{"formula": "Ba₂TiVS₆", "sg": "P3̄m1", "xc": "PBE", "remark": "doubtful: the cell and its end members may not have kept one structure", "E_mix (ref. BaTiS₃ and BaVS₃, both P63/mmc) [meV/atom]": -1.163}